Relaxed structures from a DFT study of B on N's site at the perfect screw dislocation in BN (F-43m)

They can include metastable forms and reference structures, such as a clean host or a free molecule. Learned potentials proposed many of the starting structures, and made any amorphous part.

The defect in the dipole's cell (B289N287), relaxed in r2SCAN:
576
Lattice="13.5706 -12.5353 1.2763 13.1723 12.5353 -1.2763 0 0 10.2107" pbc="T T T"
N 7.883 6 -0.596
B 9.376 6.505 -0.471
N 10.877 3.888 -0.352
N 16.787 6.023 -0.365
B 18.267 6.55 -0.442
N 9.374 8.056 -0.445
N 15.319 3.928 -0.281
B 12.354 4.42 -0.311
B 16.79 4.463 -0.341
N 12.346 5.984 -0.334
B 13.822 6.519 -0.313
N 13.815 8.082 -0.286
B 10.854 8.583 -0.334
B 15.285 8.618 -0.281
N 13.871 1.822 -0.159
B 15.33 2.363 -0.202
N 10.852 10.139 -0.247
N 15.267 10.185 -0.201
B 12.309 10.681 -0.169
N 12.468 -0.291 0.031
B 9.503 0.193 0.01
B 25.112 0.228 0.001
B 2.744 0.282 0.022
B 13.907 0.253 -0.021
B 16.91 -1.785 0.187
N 8.15 -0.387 0.244
B 7.047 0.386 0.245
N 2.711 1.85 0.168
N 11.044 -2.4 0.252
B 4.16 2.396 0.253
N 4.161 3.951 0.344
B 19.937 -3.899 0.547
N 19.924 -2.204 0.537
B 8.083 -1.861 0.478
N 7.13 1.864 0.509
B 22.056 2.363 0.468
N 22.036 3.917 0.501
B 5.638 4.473 0.464
B 7.13 6.532 0.614
N 20.58 1.921 0.725
B 6.576 -3.903 0.76
N 6.573 -2.339 0.81
B 21.484 -1.809 0.826
B 8.649 2.331 0.795
N 8.639 3.895 0.767
B 19.016 4.468 0.803
N 10.121 5.974 0.849
N 19.016 6.022 0.785
N 5.09 -4.424 0.858
N 17.538 3.938 0.922
B 10.129 4.413 0.868
B 11.602 6.501 0.922
B 16.042 6.537 0.935
N 21.636 -0.355 1.03
B 20.558 0.449 0.973
B 17.545 2.37 0.987
N 13.102 3.904 0.996
B 14.573 4.44 0.987
N 14.566 6.004 0.962
N 11.598 8.061 0.951
N 16.034 8.102 0.96
B 13.069 8.597 1.003
B 3.553 -1.811 1.081
N 11.658 1.798 1.079
N 16.083 1.841 1.098
B 13.118 2.338 1.076
N 13.057 10.161 1.084
B 14.512 10.703 1.12
N 25.859 -0.289 1.244
B 19.108 -0.098 1.184
B 16.106 0.276 1.235
N 10.286 -0.32 1.343
N 14.662 -0.267 1.299
N 3.499 -0.238 1.252
B 11.712 0.224 1.265
B 22.945 0.212 1.262
B 0.552 0.254 1.292
B 4.923 0.32 1.333
B 14.699 -1.833 1.435
N 11.875 -10.733 1.467
B 13.326 -10.194 1.47
N 13.246 -2.375 1.471
B 10.295 -1.88 1.525
N 4.907 1.877 1.527
N 13.307 -8.628 1.553
B 14.772 -8.092 1.561
N 14.764 -6.53 1.59
B 11.803 -6.031 1.631
B 16.234 -5.997 1.618
N 11.796 -4.474 1.604
N 16.224 -4.437 1.598
B 13.262 -3.938 1.552
N 17.678 -2.35 1.593
N 22.832 1.796 1.592
B 10.34 -8.112 1.682
N 10.328 -6.556 1.704
B 17.693 -3.918 1.651
N 8.835 -2.421 1.7
B 6.366 2.408 1.712
N 19.212 -6.509 1.767
B 8.828 -3.952 1.77
B 19.144 -1.931 1.765
N 6.388 3.944 1.788
B 7.332 -6.003 1.941
N 20.696 -4.437 1.888
B 21.265 4.437 1.864
N 7.331 -4.447 1.952
N 19.765 3.932 2.028
B 7.885 4.438 1.958
N 7.883 5.995 1.956
B 22.204 -3.944 2.067
N 22.211 -2.414 2.144
B 19.772 2.384 2.079
B 9.376 6.501 2.081
B 18.267 6.545 2.11
N 9.375 8.051 2.107
B 4.338 -3.903 2.195
B 5.787 -1.798 2.246
N 9.425 1.779 2.229
N 18.323 1.794 2.235
N 10.877 3.888 2.201
B 12.353 4.419 2.241
B 16.793 4.452 2.208
N 12.346 5.983 2.218
N 16.788 6.017 2.186
B 13.821 6.518 2.24
B 10.854 8.58 2.219
N 4.319 -2.331 2.277
B 23.679 -1.872 2.312
B 10.894 2.317 2.281
N 15.32 3.922 2.27
N 13.815 8.081 2.267
B 15.285 8.617 2.271
N 10.852 10.135 2.306
N 13.873 1.819 2.393
B 15.333 2.357 2.35
N 15.267 10.184 2.352
B 12.308 10.679 2.385
N 1.305 -0.264 2.529
N 23.687 -0.314 2.494
N 5.697 -0.208 2.533
B 13.908 0.251 2.534
N 12.468 -0.292 2.583
N 16.83 -0.281 2.6
B 18.257 0.131 2.59
B 9.503 0.193 2.563
B 25.105 0.227 2.568
B 2.743 0.281 2.576
N 14.081 -10.712 2.707
B 15.532 -10.17 2.744
B 12.495 -1.858 2.724
N 2.71 1.849 2.722
B 11.112 -10.209 2.822
N 15.519 -8.607 2.828
N 14.006 -4.457 2.842
B 15.469 -3.925 2.84
N 11.043 -2.401 2.805
N 15.444 -2.366 2.764
B 16.888 -1.842 2.774
N 8.15 -0.388 2.797
B 7.047 0.385 2.798
B 4.16 2.395 2.807
N 11.09 -8.641 2.901
B 12.558 -8.112 2.862
B 16.985 -8.07 2.885
N 12.548 -6.551 2.887
N 16.981 -6.513 2.917
B 14.017 -6.018 2.866
B 11.048 -3.957 2.892
N 4.161 3.949 2.898
B 9.576 -6.035 3.026
B 18.46 -5.992 2.999
N 9.574 -4.486 3.005
N 18.454 -4.437 2.986
B 8.082 -1.862 3.031
B 22.034 2.325 3.022
B 5.638 4.471 3.018
B 19.946 -3.934 3.103
N 19.931 -2.375 3.064
N 7.129 1.863 3.063
N 22.017 3.889 3.055
N 8.085 -6.543 3.15
B 7.131 6.526 3.171
B 6.576 -3.905 3.313
N 20.508 1.848 3.299
B 8.649 2.331 3.349
N 8.639 3.894 3.321
B 19.017 4.457 3.35
N 19.015 6.015 3.336
N 5.089 -4.427 3.411
N 6.572 -2.341 3.363
B 21.468 -1.864 3.369
B 10.128 4.412 3.421
N 10.12 5.973 3.402
B 20.406 0.364 3.532
N 13.101 3.904 3.547
N 17.543 3.916 3.459
B 14.573 4.438 3.537
N 14.566 6.002 3.513
B 11.602 6.5 3.475
B 16.042 6.535 3.485
N 11.597 8.06 3.504
N 16.035 8.101 3.512
B 3.553 -1.811 3.634
N 21.521 -0.396 3.583
N 11.657 1.798 3.631
N 16.081 1.83 3.647
B 13.118 2.337 3.628
B 17.54 2.347 3.557
B 13.068 8.596 3.556
N 13.056 10.16 3.637
B 14.512 10.702 3.672
N 25.856 -0.291 3.801
N 3.499 -0.238 3.805
B 11.711 0.223 3.818
B 22.879 0.192 3.816
B 0.551 0.253 3.847
B 16.088 0.263 3.814
N 10.285 -0.32 3.895
N 14.652 -0.272 3.858
N 19.055 -0.25 3.888
B 4.923 0.32 3.886
N 11.873 -10.734 4.025
B 13.326 -10.196 4.026
N 13.241 -2.379 4.026
B 14.691 -1.839 3.993
N 13.306 -8.629 4.107
B 14.772 -8.093 4.115
N 14.763 -6.531 4.143
B 13.258 -3.941 4.106
N 17.677 -2.349 4.129
B 10.294 -1.881 4.078
N 22.804 1.774 4.146
N 4.907 1.877 4.08
B 10.333 -8.125 4.234
B 11.799 -6.036 4.184
B 16.234 -5.997 4.171
N 11.793 -4.478 4.158
N 16.224 -4.437 4.151
B 17.698 -3.912 4.203
B 19.155 -1.824 4.192
N 10.322 -6.565 4.257
N 19.211 -6.515 4.322
B 8.827 -3.954 4.323
N 8.834 -2.422 4.253
B 6.366 2.408 4.265
N 6.388 3.944 4.342
N 20.7 -4.456 4.444
B 21.26 4.432 4.418
B 7.331 -6.007 4.493
N 7.33 -4.45 4.504
B 7.885 4.438 4.513
N 7.883 5.993 4.512
B 22.203 -3.954 4.622
B 19.744 2.395 4.648
N 19.764 3.934 4.581
B 9.375 6.501 4.636
B 4.338 -3.904 4.747
N 22.208 -2.424 4.693
N 16.789 6.015 4.733
B 18.267 6.544 4.66
N 9.374 8.05 4.661
N 4.319 -2.331 4.829
B 5.787 -1.799 4.799
N 9.425 1.779 4.782
N 18.28 1.86 4.834
B 10.893 2.317 4.833
N 10.876 3.888 4.754
N 15.319 3.922 4.82
B 12.353 4.42 4.793
B 16.79 4.451 4.76
N 12.346 5.983 4.77
B 13.821 6.517 4.791
N 13.815 8.081 4.819
B 10.853 8.579 4.772
B 15.285 8.617 4.823
B 23.673 -1.879 4.863
N 13.87 1.82 4.944
B 15.329 2.358 4.905
N 10.849 10.135 4.858
N 15.268 10.184 4.903
B 12.305 10.678 4.937
N 23.662 -0.321 5.04
N 1.304 -0.265 5.082
N 12.464 -0.292 5.137
N 5.697 -0.208 5.086
N 16.854 -0.246 5.133
B 9.502 0.193 5.115
B 25.091 0.223 5.116
B 2.743 0.281 5.129
B 13.903 0.25 5.089
B 18.287 0.304 5.063
N 14.08 -10.713 5.261
B 15.531 -10.17 5.297
N 15.452 -2.354 5.313
B 12.492 -1.859 5.277
B 16.908 -1.816 5.313
N 8.15 -0.388 5.349
N 2.71 1.85 5.274
B 11.101 -10.221 5.373
N 15.519 -8.606 5.381
B 12.554 -8.116 5.414
B 16.985 -8.069 5.438
N 12.545 -6.553 5.44
B 14.016 -6.017 5.418
N 14.007 -4.455 5.394
B 11.047 -3.959 5.445
B 15.474 -3.919 5.392
N 11.041 -2.402 5.359
B 7.047 0.385 5.351
B 4.16 2.396 5.359
N 11.081 -8.65 5.454
N 16.982 -6.511 5.47
N 18.456 -4.428 5.535
N 4.161 3.952 5.451
B 9.574 -6.038 5.579
B 18.462 -5.986 5.55
N 9.573 -4.488 5.557
B 19.945 -3.909 5.639
N 19.939 -2.348 5.588
B 8.082 -1.862 5.583
N 7.13 1.863 5.616
B 22.024 2.327 5.577
N 22.015 3.89 5.608
B 5.638 4.475 5.571
N 8.084 -6.546 5.702
B 7.13 6.537 5.723
B 6.576 -3.906 5.864
N 6.572 -2.341 5.915
B 21.458 -1.86 5.917
N 20.504 1.858 5.854
B 8.649 2.331 5.902
N 8.639 3.896 5.875
B 19.013 4.469 5.906
N 19.015 6.021 5.888
N 5.089 -4.427 5.962
N 17.533 3.946 6.022
B 10.128 4.413 5.974
N 10.12 5.974 5.956
B 11.602 6.501 6.028
B 16.041 6.537 6.037
N 21.521 -0.388 6.14
B 20.417 0.385 6.123
B 17.529 2.392 6.111
N 13.101 3.905 6.1
B 14.572 4.44 6.09
N 14.566 6.004 6.064
N 11.597 8.06 6.057
N 16.035 8.102 6.063
B 13.069 8.596 6.108
B 3.553 -1.811 6.185
N 11.656 1.798 6.183
N 16.073 1.847 6.201
B 13.116 2.338 6.181
N 13.056 10.16 6.188
B 14.513 10.702 6.223
N 25.849 -0.292 6.35
N 10.284 -0.32 6.448
N 14.656 -0.265 6.403
N 3.5 -0.237 6.357
N 19.06 -0.208 6.382
B 11.709 0.223 6.371
B 22.878 0.194 6.372
B 0.548 0.253 6.397
B 4.923 0.321 6.438
B 16.098 0.279 6.356
B 14.696 -1.832 6.541
N 11.864 -10.739 6.576
B 13.322 -10.197 6.577
N 13.244 -2.376 6.577
B 10.293 -1.881 6.631
N 4.908 1.878 6.633
N 13.304 -8.631 6.659
B 14.771 -8.092 6.667
N 14.764 -6.529 6.696
B 11.799 -6.037 6.737
B 16.236 -5.993 6.723
N 11.793 -4.477 6.71
N 16.228 -4.43 6.702
B 13.26 -3.939 6.658
B 17.703 -3.899 6.748
N 17.682 -2.329 6.667
B 19.149 -1.791 6.695
N 22.802 1.777 6.698
B 10.33 -8.126 6.787
N 10.321 -6.566 6.809
N 8.834 -2.422 6.805
B 6.367 2.41 6.818
N 19.211 -6.508 6.874
B 8.827 -3.954 6.876
N 6.389 3.947 6.895
B 7.331 -6.005 7.046
N 20.699 -4.442 6.997
B 21.26 4.437 6.971
N 7.331 -4.449 7.056
N 19.763 3.945 7.134
B 7.884 4.442 7.066
N 7.882 6.003 7.066
B 22.199 -3.948 7.175
N 22.205 -2.417 7.246
B 19.738 2.41 7.204
B 9.375 6.506 7.189
B 18.267 6.551 7.214
N 9.372 8.055 7.215
B 4.338 -3.903 7.298
N 9.425 1.78 7.334
N 10.877 3.888 7.307
B 12.354 4.42 7.346
B 16.787 4.47 7.315
N 12.346 5.984 7.323
N 16.786 6.026 7.289
B 13.822 6.518 7.345
B 10.853 8.582 7.324
N 4.319 -2.331 7.381
B 23.67 -1.876 7.415
B 5.787 -1.798 7.351
N 18.274 1.883 7.379
B 10.893 2.317 7.386
N 15.316 3.93 7.374
N 13.815 8.082 7.371
B 15.285 8.618 7.376
N 10.851 10.136 7.409
N 13.868 1.823 7.497
B 15.326 2.366 7.458
N 15.268 10.185 7.456
B 12.309 10.679 7.488
N 1.306 -0.264 7.631
N 23.662 -0.318 7.593
N 5.697 -0.208 7.638
B 13.902 0.253 7.638
B 18.282 0.323 7.577
N 12.464 -0.291 7.687
N 16.849 -0.233 7.665
B 9.503 0.193 7.668
B 25.093 0.225 7.667
B 2.745 0.282 7.68
N 14.078 -10.713 7.812
B 15.531 -10.17 7.849
B 12.494 -1.857 7.828
N 2.711 1.85 7.826
B 11.098 -10.22 7.925
N 15.519 -8.605 7.933
N 14.01 -4.452 7.946
B 15.477 -3.913 7.942
N 11.042 -2.401 7.911
N 15.455 -2.348 7.861
B 16.907 -1.8 7.851
N 8.15 -0.387 7.902
B 7.047 0.386 7.903
B 4.161 2.397 7.911
N 11.081 -8.649 8.006
B 12.554 -8.116 7.967
B 16.986 -8.066 7.99
N 12.546 -6.552 7.992
N 16.984 -6.506 8.022
B 14.018 -6.015 7.97
B 11.048 -3.958 7.997
N 4.162 3.954 8.003
B 9.575 -6.036 8.131
B 18.462 -5.978 8.101
N 9.574 -4.487 8.109
N 18.457 -4.415 8.085
N 19.94 -2.33 8.148
B 8.082 -1.861 8.136
B 22.026 2.332 8.13
B 5.639 4.477 8.123
B 19.941 -3.888 8.189
N 7.13 1.864 8.168
N 22.018 3.896 8.16
N 8.086 -6.542 8.254
B 7.128 6.542 8.277
B 6.576 -3.903 8.417
N 20.508 1.869 8.4
N 8.639 3.896 8.426
N 19.016 6.028 8.442
N 5.09 -4.423 8.515
N 6.573 -2.339 8.468
B 21.452 -1.85 8.474
B 8.649 2.331 8.454
B 10.129 4.413 8.526
B 19.014 4.479 8.46
N 10.121 5.975 8.508
N 17.531 3.961 8.572
B 14.572 4.442 8.644
N 14.566 6.006 8.619
B 11.602 6.502 8.58
B 16.041 6.54 8.592
N 11.598 8.062 8.61
N 16.034 8.104 8.618
B 3.553 -1.811 8.738
N 21.518 -0.377 8.703
B 20.407 0.392 8.661
N 11.657 1.799 8.737
B 13.117 2.339 8.734
B 17.532 2.411 8.654
N 13.101 3.906 8.653
B 13.069 8.598 8.661
N 13.057 10.161 8.741
N 16.072 1.854 8.751
B 14.513 10.703 8.777
N 14.649 -0.262 8.948
N 25.861 -0.29 8.897
N 3.5 -0.237 8.909
N 19.039 -0.184 8.861
B 11.711 0.224 8.923
B 22.883 0.202 8.931
B 0.554 0.254 8.946
B 16.09 0.282 8.898
N 10.286 -0.319 9
B 4.923 0.321 8.991
N 11.866 -10.737 9.126
B 13.323 -10.196 9.129
N 13.246 -2.375 9.129
B 14.697 -1.828 9.09
N 13.305 -8.629 9.211
B 14.772 -8.091 9.219
N 14.766 -6.526 9.248
B 13.262 -3.937 9.21
N 17.682 -2.315 9.216
B 10.295 -1.88 9.183
B 19.124 -1.737 9.222
N 22.812 1.787 9.25
N 4.908 1.878 9.185
B 10.332 -8.123 9.34
B 11.801 -6.034 9.289
B 16.238 -5.989 9.275
N 11.795 -4.475 9.262
N 16.232 -4.424 9.255
B 17.705 -3.885 9.297
N 10.323 -6.563 9.362
N 19.213 -6.503 9.426
B 8.829 -3.952 9.428
N 8.835 -2.42 9.357
B 6.367 2.409 9.37
N 6.389 3.946 9.446
B 21.266 4.447 9.523
B 7.333 -6 9.599
N 7.332 -4.445 9.609
N 20.693 -4.416 9.557
B 7.885 4.44 9.616
B 22.201 -3.936 9.73
N 19.77 3.954 9.684
N 22.205 -2.408 9.802
B 19.758 2.421 9.751
B 4.338 -3.901 9.852
N 4.319 -2.33 9.934
B 5.787 -1.798 9.904
N 9.425 1.78 9.887
N 18.278 1.911 9.904
B 10.894 2.317 9.939
B 23.679 -1.87 9.966
N 23.7 -0.312 10.132
B 18.267 0.364 10.079
N 1.306 -0.264 10.184
N 5.697 -0.208 10.191
N 16.826 -0.227 10.195
N 14.081 -10.712 10.363
B 15.532 -10.169 10.401
N 15.46 -2.348 10.417
B 12.496 -1.857 10.381
B 11.104 -10.215 10.476
N 15.52 -8.604 10.485
B 12.557 -8.113 10.519
B 16.987 -8.066 10.542
N 12.548 -6.55 10.544
B 14.019 -6.014 10.523
N 14.011 -4.451 10.498
B 11.049 -3.956 10.549
B 15.478 -3.913 10.495
N 11.086 -8.644 10.558
N 16.985 -6.505 10.575
N 18.46 -4.407 10.642
B 9.577 -6.031 10.684
B 18.464 -5.981 10.654
N 9.575 -4.484 10.662
N 8.088 -6.536 10.806
